First-principles data

Crystal	Space group	Case	Method	Remark	Surface energy [J/m2]
V5Ge	Cmmm	(100) surface, 8.2 Å film	DFT-HSE06	doubtful: it includes the strain energy of another functional's geometry	2.63
Nb8Mn	I4/mmm	(100) surface, 14.5 Å film	PET-OMat-S (machine-learned potential)	-	2.20
SrRh2Bi2	P21/m	(010) surface, 9.5 Å film	PET-OMat-S (machine-learned potential)	doubtful: the cells may differ in a second way, such as a distortion that only some of them made, so their differences needn't come from the stated change	0.58
Ga5P4Sb	Cm	(010) surface, 5.9 Å film	DFT-r2SCAN	-	0.82
InAlAsSb	Pmn2_1	(110) surface, 7.5 Å film	SCAN+rVV10	doubtful: it includes the strain energy of another functional's geometry	0.60
Ni2Zn2Ge	P-3m1	(10-10) surface, 13.6 Å film	MACE-MPA-0 (machine-learned potential)	-	1.44
SrAu2Sn2	P4/nmm	(100) surface, 9.3 Å film	PET-OMat-S (machine-learned potential)	-	0.51
Ru4AuAl5	P4/mmm	(101) surface, 8.9 Å film	rev-vdW-DF2	doubtful: it includes the strain energy of another functional's geometry	2.60
BaAgVTe3	P2_1/m	(001) surface, 9.5 Å film	DFT-PBEsol	-	0.37
Zr3GeO	Cmcm	(100) surface, 3.5 Å film	DFT-r2SCAN	-	1.73
ZrFeRhGa	F-43m	(110) surface, 6.5 Å film	DFT-r2SCAN	-	1.71
Ti2Au2C	R-3m	(11-20) surface, 10.6 Å film	PET-OMAD-S (machine-learned potential)	-	2.02
Rb2ZrCl4Br2	C2/m	(010) surface, 3.6 Å film	DFT-r2SCAN	-	0.11
LaBiO4	C2/c	(001) surface, 8.3 Å film	DFT-PBEsol	-	0.96
AgSbSe3	C2/m	(100) surface, 6.8 Å film	PET-OMat-S (machine-learned potential)	-	0.12
Mg5Cu	P-62m	(10-10) surface, 13.8 Å film	EAM (force field)	-	0.49